Relaxed structures from a DFT study of cyclo[C(CH2)CHCHCHCH] adsorbed on Al-terminated D023-ZrAl3(110)

They can include metastable forms and reference structures, such as a clean host or a free molecule. Learned potentials proposed many of the starting structures, and made any amorphous part.

A slab (Al66C6H6Zr18), relaxed in rev-vdW-DF2 with the first 48 atoms held:
96
Lattice="12.1265 0 0 -0.2084 12.1247 0 0 0 25" pbc="T T F"
Al 6.063 0 6
Al 0.993 1.01 6
Al 8.05 2.021 6
Al 2.979 3.031 6
Al 10.036 4.042 6
Al 4.966 5.052 6
Al -0.104 6.062 6
Al 6.952 7.073 6
Al 1.882 8.083 6
Al 8.938 9.094 6
Al 3.869 10.104 6
Al 10.925 11.114 6
Al 3.529 0.505 7.417
Zr 10.662 1.439 7.417
Zr 5.437 2.602 7.417
Al 0.444 3.537 7.417
Al 7.502 4.546 7.417
Zr 2.508 5.481 7.417
Zr 9.41 6.644 7.417
Al 4.416 7.579 7.417
Al 11.474 8.588 7.417
Zr 6.481 9.523 7.417
Zr 1.256 10.685 7.417
Al 8.389 11.62 7.417
Al 6.063 0 8.834
Al 0.993 1.01 8.834
Al 8.05 2.021 8.834
Al 2.979 3.031 8.834
Al 10.036 4.042 8.834
Al 4.966 5.052 8.834
Al -0.104 6.062 8.834
Al 6.952 7.073 8.834
Al 1.882 8.083 8.834
Al 8.938 9.094 8.834
Al 3.869 10.104 8.834
Al 10.925 11.114 8.834
Zr 3.451 0.581 10.25
Al 10.584 1.516 10.25
Al 5.515 2.525 10.25
Zr 0.522 3.46 10.25
Zr 7.423 4.623 10.25
Al 2.43 5.558 10.25
Al 9.488 6.567 10.25
Zr 4.495 7.502 10.25
Zr 11.396 8.665 10.25
Al 6.403 9.599 10.25
Al 1.334 10.608 10.25
Zr 8.467 11.543 10.25
Al -0.104 6.061 11.544
Al 8.05 2.016 11.585
Al 10.035 4.034 11.581
Al 3.873 10.109 11.569
Al 5.861 12.121 11.587
Al 1.006 1.028 11.707
Al 2.969 3.026 11.715
Al 4.969 5.07 11.723
Al 6.932 7.062 11.723
Al 1.872 8.087 11.69
Al 8.955 9.101 11.712
Al 10.923 11.109 11.693
Zr 5.454 2.592 13.042
Zr 9.407 6.614 13.016
Zr 1.281 10.703 13.008
Zr 10.663 1.436 13.053
Zr 2.483 5.493 13.053
Zr 6.491 9.523 13.069
Al 11.421 8.658 13.318
Al 3.48 0.581 13.398
Al 0.509 3.469 13.397
Al 7.433 4.597 13.412
Al 8.506 11.51 13.424
Al 4.414 7.549 13.461
Al 8.056 2.006 14.233
Al 10.027 4.031 14.222
Al 11.996 6.034 14.163
Al 3.866 10.128 14.203
Al 5.872 12.122 14.238
Al 1.025 1.036 14.501
Al 2.976 3.037 14.524
Al 4.961 5.072 14.53
Al 6.934 7.045 14.526
Al 1.793 8.136 14.582
Al 11.024 11.145 14.603
Al 8.954 9.016 14.654
C 1.239 8.273 16.591
H 10.599 7.22 16.739
C 10.775 8.296 16.744
C -0.091 8.907 16.733
C 9.726 9.288 16.681
C 10.409 10.586 16.737
C 11.798 10.323 16.774
H 0.455 11.073 16.881
H 1.252 7.251 17.001
H 9.925 11.522 17.02
H 2.021 8.859 17.099
H 8.764 9.157 17.19

A slab (Al66C6H6Zr18), relaxed in rev-vdW-DF2 with the first 48 atoms held:
96
Lattice="12.1265 0 0 -0.2084 12.1247 0 0 0 25" pbc="T T F"
Al 6.063 0 6
Al 0.993 1.01 6
Al 8.05 2.021 6
Al 2.979 3.031 6
Al 10.036 4.042 6
Al 4.966 5.052 6
Al -0.104 6.062 6
Al 6.952 7.073 6
Al 1.882 8.083 6
Al 8.938 9.094 6
Al 3.869 10.104 6
Al 10.925 11.114 6
Al 3.529 0.505 7.417
Zr 10.662 1.439 7.417
Zr 5.437 2.602 7.417
Al 0.444 3.537 7.417
Al 7.502 4.546 7.417
Zr 2.508 5.481 7.417
Zr 9.41 6.644 7.417
Al 4.416 7.579 7.417
Al 11.474 8.588 7.417
Zr 6.481 9.523 7.417
Zr 1.256 10.685 7.417
Al 8.389 11.62 7.417
Al 6.063 0 8.834
Al 0.993 1.01 8.834
Al 8.05 2.021 8.834
Al 2.979 3.031 8.834
Al 10.036 4.042 8.834
Al 4.966 5.052 8.834
Al -0.104 6.062 8.834
Al 6.952 7.073 8.834
Al 1.882 8.083 8.834
Al 8.938 9.094 8.834
Al 3.869 10.104 8.834
Al 10.925 11.114 8.834
Zr 3.451 0.581 10.25
Al 10.584 1.516 10.25
Al 5.515 2.525 10.25
Zr 0.522 3.46 10.25
Zr 7.423 4.623 10.25
Al 2.43 5.558 10.25
Al 9.488 6.567 10.25
Zr 4.495 7.502 10.25
Zr 11.396 8.665 10.25
Al 6.403 9.599 10.25
Al 1.334 10.608 10.25
Zr 8.467 11.543 10.25
Al 6.067 -0.001 11.586
Al 8.047 2.022 11.58
Al 10.037 4.043 11.587
Al 12.016 6.07 11.59
Al 1.877 8.08 11.581
Al 3.871 10.103 11.581
Al 1.016 1.037 11.738
Al 2.973 3.026 11.719
Al 4.979 5.068 11.725
Al 6.944 7.064 11.731
Al 8.955 9.111 11.727
Al 10.934 11.112 11.663
Zr 10.658 1.43 13.024
Zr 6.468 9.53 13.048
Zr 1.269 10.689 13.015
Zr 5.448 2.59 13.054
Zr 2.491 5.494 13.055
Zr 9.413 6.642 13.065
Al 11.407 8.645 13.308
Al 7.439 4.607 13.426
Al 4.475 7.52 13.417
Al 8.486 11.521 13.39
Al 3.416 0.598 13.508
Al 0.519 3.431 13.467
Al 8.064 1.999 14.224
Al 10.039 4.023 14.227
Al 12.014 6.061 14.244
Al 1.878 8.104 14.228
Al 3.861 10.116 14.224
Al 5.86 12.117 14.229
Al 2.977 3.046 14.537
Al 4.975 5.066 14.536
Al 6.939 7.072 14.549
Al 11.011 11.088 14.476
Al 8.906 9.112 14.693
Al 0.929 0.994 14.837
C 11.042 10.403 16.538
H 11.921 9.758 16.572
C 9.65 9.892 16.653
C 0.313 0.564 16.817
C 11.057 11.795 16.853
C 8.874 11.048 17.045
C 9.895 0.043 17.096
H 9.486 8.923 17.145
H 7.796 11.041 17.211
H 1.199 0.096 17.272
H 9.567 1.062 17.298
H 0.108 1.524 17.313

A slab (Al66C6H6Zr18), relaxed in rev-vdW-DF2 with the first 48 atoms held:
96
Lattice="12.1265 0 0 -0.2084 12.1247 0 0 0 25" pbc="T T F"
Al 6.063 0 6
Al 0.993 1.01 6
Al 8.05 2.021 6
Al 2.979 3.031 6
Al 10.036 4.042 6
Al 4.966 5.052 6
Al -0.104 6.062 6
Al 6.952 7.073 6
Al 1.882 8.083 6
Al 8.938 9.094 6
Al 3.869 10.104 6
Al 10.925 11.114 6
Al 3.529 0.505 7.417
Zr 10.662 1.439 7.417
Zr 5.437 2.602 7.417
Al 0.444 3.537 7.417
Al 7.502 4.546 7.417
Zr 2.508 5.481 7.417
Zr 9.41 6.644 7.417
Al 4.416 7.579 7.417
Al 11.474 8.588 7.417
Zr 6.481 9.523 7.417
Zr 1.256 10.685 7.417
Al 8.389 11.62 7.417
Al 6.063 0 8.834
Al 0.993 1.01 8.834
Al 8.05 2.021 8.834
Al 2.979 3.031 8.834
Al 10.036 4.042 8.834
Al 4.966 5.052 8.834
Al -0.104 6.062 8.834
Al 6.952 7.073 8.834
Al 1.882 8.083 8.834
Al 8.938 9.094 8.834
Al 3.869 10.104 8.834
Al 10.925 11.114 8.834
Zr 3.451 0.581 10.25
Al 10.584 1.516 10.25
Al 5.515 2.525 10.25
Zr 0.522 3.46 10.25
Zr 7.423 4.623 10.25
Al 2.43 5.558 10.25
Al 9.488 6.567 10.25
Zr 4.495 7.502 10.25
Zr 11.396 8.665 10.25
Al 6.403 9.599 10.25
Al 1.334 10.608 10.25
Zr 8.467 11.543 10.25
Al 8.054 2.017 11.591
Al 10.04 4.046 11.589
Al 12.02 6.061 11.583
Al 1.878 8.088 11.591
Al 3.873 10.108 11.589
Al 5.853 12.123 11.582
Al 1.002 1.019 11.724
Al 2.967 3.019 11.719
Al 4.977 5.063 11.725
Al 6.933 7.053 11.72
Al 8.935 9.09 11.662
Al 10.905 11.094 11.74
Zr 10.661 1.459 13.05
Zr 1.277 10.685 13.048
Zr 5.45 2.585 13.051
Zr 2.49 5.494 13.051
Zr 9.394 6.658 13.069
Zr 6.495 9.507 13.07
Al 11.417 8.68 13.322
Al 8.484 11.563 13.324
Al 3.469 0.568 13.421
Al 0.508 3.478 13.422
Al 7.429 4.604 13.427
Al 4.477 7.507 13.427
Al 10.04 4.048 14.236
Al 12.017 6.067 14.229
Al 3.874 10.109 14.235
Al 5.859 12.12 14.227
Al 8.061 2.012 14.251
Al 1.874 8.095 14.251
Al 0.996 1.012 14.539
Al 2.975 3.027 14.53
Al 4.969 5.055 14.538
Al 8.943 9.097 14.493
Al 6.929 7.047 14.653
Al 10.933 11.117 14.69
C 10.24 10.376 16.54
H 10.322 7.402 16.724
C 9.357 7.905 16.722
C 9.171 9.324 16.652
C 7.753 9.538 16.7
H 7.269 10.513 16.686
C 8.093 7.277 16.907
C 7.1 8.29 16.895
H 11.166 10.015 17.015
H 7.942 6.223 17.138
H 6.038 8.161 17.102
H 9.913 11.292 17.057

A slab (Al66C6H6Zr18), relaxed in rev-vdW-DF2 with the first 48 atoms held:
96
Lattice="12.1265 0 0 -0.2084 12.1247 0 0 0 25" pbc="T T F"
Al 6.063 0 6
Al 0.993 1.01 6
Al 8.05 2.021 6
Al 2.979 3.031 6
Al 10.036 4.042 6
Al 4.966 5.052 6
Al -0.104 6.062 6
Al 6.952 7.073 6
Al 1.882 8.083 6
Al 8.938 9.094 6
Al 3.869 10.104 6
Al 10.925 11.114 6
Al 3.529 0.505 7.417
Zr 10.662 1.439 7.417
Zr 5.437 2.602 7.417
Al 0.444 3.537 7.417
Al 7.502 4.546 7.417
Zr 2.508 5.481 7.417
Zr 9.41 6.644 7.417
Al 4.416 7.579 7.417
Al 11.474 8.588 7.417
Zr 6.481 9.523 7.417
Zr 1.256 10.685 7.417
Al 8.389 11.62 7.417
Al 6.063 0 8.834
Al 0.993 1.01 8.834
Al 8.05 2.021 8.834
Al 2.979 3.031 8.834
Al 10.036 4.042 8.834
Al 4.966 5.052 8.834
Al -0.104 6.062 8.834
Al 6.952 7.073 8.834
Al 1.882 8.083 8.834
Al 8.938 9.094 8.834
Al 3.869 10.104 8.834
Al 10.925 11.114 8.834
Zr 3.451 0.581 10.25
Al 10.584 1.516 10.25
Al 5.515 2.525 10.25
Zr 0.522 3.46 10.25
Zr 7.423 4.623 10.25
Al 2.43 5.558 10.25
Al 9.488 6.567 10.25
Zr 4.495 7.502 10.25
Zr 11.396 8.665 10.25
Al 6.403 9.599 10.25
Al 1.334 10.608 10.25
Zr 8.467 11.543 10.25
Al 8.045 2.025 11.591
Al 10.037 4.044 11.583
Al 12.018 6.058 11.589
Al 1.886 8.079 11.591
Al 3.871 10.105 11.582
Al 5.851 12.12 11.589
Al 1.005 1.023 11.719
Al 2.971 3.022 11.724
Al 4.986 5.072 11.74
Al 6.956 7.077 11.662
Al 8.958 9.113 11.72
Al 10.914 11.104 11.725
Zr 5.438 2.582 13.048
Zr 2.489 5.482 13.049
Zr 10.649 1.458 13.051
Zr 9.395 6.659 13.069
Zr 6.497 9.509 13.069
Zr 1.274 10.673 13.051
Al 7.408 4.603 13.322
Al 4.475 7.485 13.324
Al 3.464 0.564 13.422
Al 0.504 3.474 13.421
Al 11.415 8.659 13.426
Al 8.462 11.562 13.427
Al 10.032 4.048 14.228
Al 12.016 6.058 14.236
Al 3.874 10.1 14.227
Al 5.85 12.119 14.236
Al 8.038 2.03 14.251
Al 1.891 8.072 14.251
Al 0.997 1.015 14.53
Al 2.977 3.029 14.539
Al 6.949 7.07 14.493
Al 10.922 11.111 14.538
Al 4.962 5.045 14.69
Al 8.964 9.118 14.652
C 5.686 5.753 16.54
H 8.662 5.712 16.714
C 8.146 6.67 16.716
C 6.724 6.837 16.652
C 6.49 8.251 16.705
H 5.508 8.721 16.695
C 8.756 7.943 16.904
C 7.729 8.921 16.899
H 6.057 4.833 17.019
H 4.763 6.071 17.051
H 9.809 8.107 17.132
H 7.844 9.984 17.109

A slab (Al66C6H6Zr18), relaxed in rev-vdW-DF2 with the first 48 atoms held:
96
Lattice="12.1265 0 0 -0.2084 12.1247 0 0 0 25" pbc="T T F"
Al 6.063 0 6
Al 0.993 1.01 6
Al 8.05 2.021 6
Al 2.979 3.031 6
Al 10.036 4.042 6
Al 4.966 5.052 6
Al -0.104 6.062 6
Al 6.952 7.073 6
Al 1.882 8.083 6
Al 8.938 9.094 6
Al 3.869 10.104 6
Al 10.925 11.114 6
Al 3.529 0.505 7.417
Zr 10.662 1.439 7.417
Zr 5.437 2.602 7.417
Al 0.444 3.537 7.417
Al 7.502 4.546 7.417
Zr 2.508 5.481 7.417
Zr 9.41 6.644 7.417
Al 4.416 7.579 7.417
Al 11.474 8.588 7.417
Zr 6.481 9.523 7.417
Zr 1.256 10.685 7.417
Al 8.389 11.62 7.417
Al 6.063 0 8.834
Al 0.993 1.01 8.834
Al 8.05 2.021 8.834
Al 2.979 3.031 8.834
Al 10.036 4.042 8.834
Al 4.966 5.052 8.834
Al -0.104 6.062 8.834
Al 6.952 7.073 8.834
Al 1.882 8.083 8.834
Al 8.938 9.094 8.834
Al 3.869 10.104 8.834
Al 10.925 11.114 8.834
Zr 3.451 0.581 10.25
Al 10.584 1.516 10.25
Al 5.515 2.525 10.25
Zr 0.522 3.46 10.25
Zr 7.423 4.623 10.25
Al 2.43 5.558 10.25
Al 9.488 6.567 10.25
Zr 4.495 7.502 10.25
Zr 11.396 8.665 10.25
Al 6.403 9.599 10.25
Al 1.334 10.608 10.25
Zr 8.467 11.543 10.25
Al 8.049 2.024 11.566
Al -0.093 6.067 11.555
Al 1.89 8.085 11.582
Al 3.875 10.105 11.586
Al 5.855 12.118 11.585
Al 0.99 1.032 11.724
Al 2.957 3.017 11.722
Al 10.033 4.05 11.673
Al 4.976 5.06 11.706
Al 6.949 7.054 11.714
Al 8.948 9.117 11.711
Al 10.912 11.116 11.719
Zr 5.43 2.582 13.027
Zr 9.459 6.671 12.976
Zr 1.277 10.68 13.038
Zr 10.623 1.466 13.077
Zr 2.513 5.484 13.056
Zr 6.488 9.498 13.082
Al 7.465 4.595 13.248
Al 3.458 0.559 13.413
Al 11.435 8.678 13.395
Al 8.447 11.55 13.426
Al 0.432 3.518 13.461
Al 4.566 7.438 13.482
Al 8.02 2.009 14.215
Al -0.085 6.105 14.178
Al 1.915 8.084 14.226
Al 3.876 10.078 14.233
Al 5.844 12.113 14.226
Al 0.987 1.034 14.53
Al 2.937 3.009 14.512
Al 8.984 9.094 14.519
Al 10.925 11.125 14.529
Al 9.927 4.168 14.556
Al 4.923 4.963 14.646
Al 7.149 6.972 14.64
C 9.399 4.715 16.541
C 7.077 5.951 16.523
C 7.954 4.786 16.701
C 5.679 5.443 16.698
H 9.907 5.675 16.705
C 7.131 3.67 16.966
C 5.787 4.063 17.01
H 7.496 2.656 17.139
H 4.867 6.083 17.051
H 7.348 6.854 17.092
H 4.945 3.402 17.215
H 9.847 3.93 17.169
